First-principles data

Task: estimate the HSE result for Ir5GaAl4 [P4/mmm] (+4.5% shear strain between [110] and [001]).
Answer: DOS near EF (about ±0.2 eV) 0.172 states/eV per atom, energy difference ΔE with respect to the unstrained lattice 11.30 meV per atom and shear stress σs 5.974 GPa

Q: What does PET-OMat-S (machine-learned potential) give for monoclinic AgBaN [C2/c]?
A: The volume is 23.6 A^3/atom.

Q: What does r2SCAN+D3(BJ) give for triclinic C4H10O [P1] (under an applied pressure of 6 GPa)?
A: The calculated Eg (direct) is 7.095 eV.

Task: estimate the GGA-PBEsol result for tetragonal Gd2OSc2 [P4/mmm] (under an applied pressure of 8 GPa).
Answer: volume 19.2 A^3/atom

Q: What does GGA-PBEsol give for rhombohedral Co4Ga3Ge [R-3m]?
A: The calculated energy gap is 0.00 eV.

Task: estimate the r²SCAN result for W6Cu7 [R-3m] (remark: without LO-TO splitting).
Answer: ω_max(Γ) 365 1/cm

Q: What does DD-r2SCANH give for LiBa4Bi3O12 [Im-3m]?
A: The E_onset (α = 10 μm⁻¹) is 3.623 eV, the reflectivity R(λ = 589 nm) is 13.36 %, the refractive index n (λ = 589 nm) is 2.152, the extinction coefficient κ (λ = 589 nm) is 0.000, the refractive index n (λ = 193 nm) is 2.157 and the extinction coefficient κ (λ = 193 nm) is 0.472.

Q: What does PET-OMat-S (machine-learned potential) give for Mn2Fe4PdNi5 [Pmm2]?
A: The volume is 12.0 A^3/atom.

Q: What does HLE16 give for orthorhombic LaO3Y [Imma] (remark: doubtful)?
A: The orientationally averaged effective hole mass (harmonic average) is 1.577 m_0.

Task: estimate the TPSS result for rhombohedral CdGa2O6Si [R3] (remark: doubtful: it includes the strain energy of another functional's geometry).
Answer: enthalpy of formation -1.88 eV atom⁻¹

Task: estimate the GGA-PBEsol result for tetragonal La3Ni2Pd [P4/mmm].
Answer: c33 112.6 GPa, c44 10.21 GPa, Voigt-Reuss-Hill Poisson ratio ν_VRH 0.403, vL (polycrystal) 3.405 km s⁻¹, polycrystalline transverse sound velocity 1.373 km s⁻¹ and θD^el 165.6 K

Task: estimate the HSE12s result for orthorhombic B4VW [Pmma].
Answer: calculated energy gap 0.00 eV

Task: estimate the GGA-PBEsol result for gupeiite (Fe3Si).
Answer: bulk modulus 227 GPa

Q: What does r²SCAN give for orthorhombic Ba2P3Pd3 [Immm] (constrained to the Ba2Pd3As3 lattice)?
A: The nearest-neighbor distance averaged over all atoms is 2.744 Å and the P-site bond distance averaged over the first neighbor shell is 2.586 Å.

Q: What does GGA-PBEsol give for cubic NW [F-43m]?
A: The DOS near EF (about ±0.2 eV) is 0.921 states/eV per atom, the avg. Fermi velocity vF is 4.693 10⁵ m/s and the ΔE (vs. P63mc phase) is 472.0 meV per atom.

Task: estimate the SevenNet-0 (machine-learned potential) result for cubic Ba2CdO6Se [Fm-3m].
Answer: bulk modulus 110 GPa

Task: estimate the PBEsol+SOC result for tetragonal MnPt2Zr [P4/mmm].
Answer: calculated energy gap 0.00 eV

Q: What does r²SCAN give for rhombohedral CdPb2S5Sn2 [R-3m] (biaxially strained by +1% in the (0001) plane)?
A: The calculated Eg (direct) is 0.478 eV.

Q: What does HSE12 give for trigonal In3Ni4Y2 [P-3m1] (constrained to the Y2Pd4In3 lattice)?
A: The calculated energy gap is 0.00 eV.

Q: What does PBEsol+DMFT give for tetragonal MgMnSe2 [P-4m2] (biaxially strained by +2% in the (001) plane)?
A: The calculated energy gap is 2.57 eV.

Q: What does AM05 give for tetragonal Al4Ru5Ti [P4/mmm] (under an applied pressure of 10 GPa)?
A: The DOS near EF (about ±0.2 eV) is 0.725 states/eV per atom.

Task: estimate the vdW-DF3-opt2 result for tetragonal Au4Li4Pt [I4/mmm].
Answer: DOS near EF (about ±0.2 eV) 0.245 states/eV per atom

Task: estimate the r²SCAN result for monoclinic LaO4W [C2/c].
Answer: calculated energy gap 0.00 eV

Task: estimate the GGA-PBEsol result for tetragonal CdNPb2Sb [P4/mmm].
Answer: calculated energy gap 0.00 eV